First-principles data

According to r²SCAN, Al4CoLa in Pmma has an elastic constant C44 of 83.0 GPa, an elastic constant C55 of 49.8 GPa and an elastic constant C66 of 93.6 GPa.
According to r²SCAN, Sr2Zn2Sn in C2/m has an elastic constant C46 of 2.2 GPa.
According to r²SCAN, MgSr3Ge2 in Ibam has an elastic constant C44 of 18.5 GPa, an elastic constant C55 of 29.2 GPa and an elastic constant C66 of 29.5 GPa.
According to r²SCAN, CsCl-type iron monosilicide has an elastic constant C11 of 525 GPa, an elastic constant C12 of 147 GPa and an elastic constant C44 of 112 GPa.
According to r²SCAN, CuPdLaCa in Amm2 has an elastic constant C44 of 22.3 GPa, an elastic constant C55 of 25.8 GPa and an elastic constant C66 of 18.0 GPa.
According to r²SCAN, Pd5As in C2/m has an elastic constant C11 of 240 GPa, an elastic constant C12 of 139 GPa, an elastic constant C13 of 125 GPa, an elastic constant C22 of 218 GPa, an elastic constant C23 of 142 GPa and an elastic constant C33 of 226 GPa.
According to r2SCAN+rVV10, C24H20N2O6 in P-1 has an elastic constant C45 of -2.3 GPa, an elastic constant C46 of 0.0 GPa and an elastic constant C56 of 7.0 GPa.
According to r²SCAN, yttrium disilicide in C2/m has an elastic constant C11 of 209 GPa, an elastic constant C12 of 54.2 GPa, an elastic constant C13 of 37.9 GPa, an elastic constant C22 of 176 GPa, an elastic constant C23 of 73.4 GPa and an elastic constant C33 of 143 GPa.
At the r2SCAN+rVV10 level, gold diantimonide in P-3m1 shows an elastic constant C11 of 111 GPa, an elastic constant C12 of 48.5 GPa, an elastic constant C13 of 63.8 GPa, an elastic constant C33 of 99.7 GPa, an elastic constant C44 of 38.6 GPa and an elastic constant C14 of -23.9 GPa.
According to r²SCAN, ZnIr2Zr3 in Pmma (remark: elastically unstable) has an elastic constant C11 of 260 GPa, an elastic constant C12 of 101 GPa, an elastic constant C13 of 144 GPa, an elastic constant C22 of 260 GPa, an elastic constant C23 of 99.1 GPa and an elastic constant C33 of 221 GPa.
At the r²SCAN level, Sc4CoPt2Zn in R-3m shows an elastic constant C11 of 197 GPa, an elastic constant C12 of 90.1 GPa, an elastic constant C13 of 81.1 GPa, an elastic constant C33 of 200 GPa, an elastic constant C44 of 48.9 GPa and an elastic constant C14 of -9.5 GPa.
According to r2SCAN+rVV10, Y5GeBi4 in I4/m has an elastic constant C11 of 131 GPa, an elastic constant C12 of 36.2 GPa, an elastic constant C13 of 19.3 GPa, an elastic constant C33 of 147 GPa, an elastic constant C44 of 18.9 GPa and an elastic constant C66 of 35.4 GPa.
At the r2SCAN+rVV10 level, C10H6N2O2 in P-1 shows an elastic constant C44 of 6.7 GPa, an elastic constant C55 of 9.5 GPa, an elastic constant C66 of 6.0 GPa, an elastic constant C14 of 0.3 GPa, an elastic constant C15 of 0.3 GPa and an elastic constant C16 of -0.3 GPa.
According to r²SCAN, brüggenite (Ca(IO3)2·H2O) has an elastic constant C46 of 1.0 GPa.
According to r2SCAN+rVV10, CeCs2S3 in Cmcm has an elastic constant C44 of 11.7 GPa, an elastic constant C55 of 1.9 GPa and an elastic constant C66 of 3.2 GPa.
At the r²SCAN level, AgLa2 in I4/mmm shows an elastic constant C11 of 61.0 GPa, an elastic constant C12 of 23.8 GPa, an elastic constant C13 of 27.4 GPa, an elastic constant C33 of 52.4 GPa, an elastic constant C44 of 25.2 GPa and an elastic constant C66 of 18.4 GPa.
According to r2SCAN+U, VMgBO4 in Cmcm has an elastic constant C44 of 148 GPa, an elastic constant C55 of 76.5 GPa and an elastic constant C66 of 31.8 GPa.
According to r²SCAN, K6Ti2O7 in P21/c has an elastic constant C46 of 0.7 GPa.
According to r2SCAN+rVV10, Ba6TeS5 in C2/m has an elastic constant C11 of 74.1 GPa, an elastic constant C12 of 23.6 GPa, an elastic constant C13 of 31.8 GPa, an elastic constant C22 of 74.1 GPa, an elastic constant C23 of 31.6 GPa and an elastic constant C33 of 66.2 GPa.
According to r²SCAN, baryte (barium sulphate) has an elastic constant C11 of 97.1 GPa, an elastic constant C12 of 51.8 GPa, an elastic constant C13 of 35.2 GPa, an elastic constant C22 of 83.4 GPa, an elastic constant C23 of 32.5 GPa and an elastic constant C33 of 110 GPa.
At the r²SCAN level, Pt2Ni2Co3 in C2/m shows an elastic constant C44 of 140 GPa, an elastic constant C55 of 86.0 GPa, an elastic constant C66 of 127 GPa, an elastic constant C15 of -35.7 GPa, an elastic constant C25 of -3.2 GPa and an elastic constant C35 of 11.8 GPa.
At the r²SCAN level, SnBa2O2Se2 in I4/mmm shows an elastic constant C11 of 120 GPa, an elastic constant C12 of 68.9 GPa, an elastic constant C13 of 18.6 GPa, an elastic constant C33 of 76.2 GPa, an elastic constant C44 of 15.5 GPa and an elastic constant C66 of 82.5 GPa.
At the r2SCAN+rVV10 level, MnSb2N4H8S4 in C2/c shows an elastic constant C44 of 11.2 GPa, an elastic constant C55 of 19.3 GPa, an elastic constant C66 of 23.6 GPa, an elastic constant C15 of 7.5 GPa, an elastic constant C25 of 3.2 GPa and an elastic constant C35 of 6.6 GPa.
According to r2SCAN+rVV10, InSb3Te6 in P21/m has an elastic constant C11 of 37.5 GPa, an elastic constant C12 of 15.5 GPa, an elastic constant C13 of 21.9 GPa, an elastic constant C22 of 70.0 GPa, an elastic constant C23 of 19.0 GPa and an elastic constant C33 of 32.4 GPa.
At the r²SCAN level, IrGeP in Pmn21 shows an elastic constant C11 of 303 GPa, an elastic constant C12 of 116 GPa, an elastic constant C13 of 47.5 GPa, an elastic constant C22 of 360 GPa, an elastic constant C23 of 121 GPa and an elastic constant C33 of 442 GPa.
According to r²SCAN, Al10Os2Lu in Cmcm has an elastic constant C11 of 247 GPa, an elastic constant C12 of 65.8 GPa, an elastic constant C13 of 69.0 GPa, an elastic constant C22 of 290 GPa, an elastic constant C23 of 68.9 GPa and an elastic constant C33 of 248 GPa.
At the r2SCAN+rVV10 level, BeHgTe2 in P-4m2 shows an elastic constant C11 of 84.0 GPa, an elastic constant C12 of 25.5 GPa, an elastic constant C13 of 41.9 GPa, an elastic constant C33 of 76.7 GPa, an elastic constant C44 of 28.1 GPa and an elastic constant C66 of 14.6 GPa.
According to r²SCAN, Cu3Mn2Ge in P63/mmc has an elastic constant C11 of 211 GPa, an elastic constant C12 of 78.9 GPa, an elastic constant C13 of 70.3 GPa, an elastic constant C33 of 238 GPa and an elastic constant C44 of 62.3 GPa.
At the r²SCAN level, Zr9S2 in I41/amd shows an elastic constant C11 of 171 GPa, an elastic constant C12 of 74.4 GPa, an elastic constant C13 of 82.1 GPa, an elastic constant C33 of 185 GPa, an elastic constant C44 of 60.7 GPa and an elastic constant C66 of 54.8 GPa.
At the r2SCAN+rVV10 level, dibarium nitride in R-3m shows an elastic constant C11 of 47.7 GPa, an elastic constant C12 of 19.0 GPa, an elastic constant C13 of 5.3 GPa, an elastic constant C33 of 38.9 GPa, an elastic constant C44 of 0.1 GPa and an elastic constant C14 of -0.6 GPa.
According to r²SCAN, CoLaSi in P21/c has an elastic constant C11 of 109 GPa, an elastic constant C12 of 46.1 GPa, an elastic constant C13 of 55.5 GPa, an elastic constant C22 of 121 GPa, an elastic constant C23 of 60.8 GPa and an elastic constant C33 of 157 GPa.
At the r²SCAN level, CrMn3N in Pmn21 shows an elastic constant C11 of 205 GPa, an elastic constant C12 of 32.1 GPa, an elastic constant C13 of 21.2 GPa, an elastic constant C22 of 191 GPa, an elastic constant C23 of 54.9 GPa and an elastic constant C33 of 203 GPa.